First-principles data

Crystal, Symmetry, Case, Theory, Remark, Formation energy with the Fermi level at midgap [eV]
wurtzite InN, P63mc, "interstitial H, in the growth that favours it most", r2SCAN with HSE06 band edges, -, 0.22
AsBa2BrSe3, Pnma, "K on the Ba site, 4c site at fractional coordinates (0.13, 0.25, 0.14), growth optimized for forming this defect", r2SCAN+rVV10 with HSE06 band edges, further charges may be stable, -0.23
kesterite-type CZTSe, -, "Mg on the Cu site, 2c site at fractional coordinates (0, 0.5, 0.25), growth optimized for forming this defect", r2SCAN with HSE06 band edges, -, 0.36
AsPRb2Zn2, P-6m2, "As antisite on the Zn site, defect on 1c at 1/3, 2/3, 0, in the growth limit where it forms most readily", r2SCAN+rVV10 with HSE06 band edges, further charges may be stable, 1.33
monoclinic gallia, -, "Cu on the Ga site, Wyckoff position 4i (0.34, 0, 0.19), at the chemical potential limit that most favours the defect", r2SCAN with HSE06 band edges, further charges may be stable, 1.00
Al2O5Si, Pnnm, "Si self-interstitial, growth conditions giving the lowest defect formation energy", r2SCAN with HSE06 band edges, -, 2.86
half-Heusler GaPtTa, -, "interstitial H, growth conditions giving the lowest defect formation energy", r2SCAN with HSE06 band edges, -, 1.53
Be3Se4Zn, P-43m, "Zn antisite on the Se site, growth conditions giving the lowest defect formation energy", r2SCAN with HSE06 band edges, -, 3.31
Cl2SiTb2, P-3m1, "B on the Si site, growth conditions giving the lowest defect formation energy", r2SCAN+rVV10 with HSE06 band edges, -, 1.20
Al2Se3 (aluminium selenide), Cc, "Se antisite on the Al site, Wyckoff position 4a at (0.03, 0.25, 0.5), chemical potentials most favourable to the defect", r2SCAN+rVV10 with HSE06 band edges, -, 0.87
Ho2Si4CN6, P21/c, "C vacancy, in the growth that favours it most", r2SCAN with HSE06 band edges, further charges may be stable, 3.85
RhSSn, P21/c, "O on the S site, growth conditions giving the lowest defect formation energy", r2SCAN with HSE06 band edges, -, 2.06
wurtzite BP, P63mc, "P on B's site, in the growth that favours it most", r2SCAN with HSE06 band edges, -, 2.81
SbAs3Se6, P21/m, "Er on Sb's site, in the growth that favours it most", r2SCAN+rVV10 with HSE06 band edges, -, 0.41
BiO9Sb3, P21/m, "Si on the Sb site, 4f site at (0.47, 0.01, 0.7), in equilibrium with the decomposition phases", r2SCAN with HSE06 band edges, -, 2.24
CaGe2O5, Pbam, "O self-interstitial, growth conditions giving the lowest defect formation energy", r2SCAN with HSE06 band edges, further charges may be stable, 3.33
CaO3Sr2, P-3m1, "Li on the Ca site, growth conditions giving the lowest defect formation energy", r2SCAN with HSE06 band edges, -, 0.27
Al2As4Ca3, C2/c, "Li on the Ca site, 8f site at (0.12, 0.37, 0.98), most favorable growth conditions for the defect", r2SCAN with HSE06 band edges, -, -0.17
Li4InAsO6, C2, "As on In's site, in the growth that favours it most", r2SCAN with HSE06 band edges, further charges may be stable, 1.37
AlCu2InTe4, I-4, "Fe on the Cu site, 2c site at fractional coordinates (0, 0.5, 0.25), growth optimized for forming this defect", r2SCAN+rVV10 with HSE06 band edges, -, 0.73
Lu3Ga5O12 garnet, -, "Sm on the Lu site, growth conditions giving the lowest defect formation energy", r2SCAN with HSE06 band edges, -, 0.11
WO2Cl2 (tungsten dioxydichloride), Pmc21, "N on the O site, Wyckoff position 2a at (0, 0.49, 0.48), chemical potentials set by the host's decomposition phases", r2SCAN+rVV10 with HSE06 band edges, further charges may be stable, 2.98
KNdS2, R-3m, "S self-interstitial, growth conditions giving the lowest defect formation energy", r2SCAN+rVV10 with HSE06 band edges, further charges may be stable, 1.33
Ba5O9Pt2, P321, "C on the O site, Wyckoff 3f, x = 0.15, y = 0, z = 0.5, most favourable chemical potentials for this defect", r2SCAN with HSE06 band edges, -, 7.60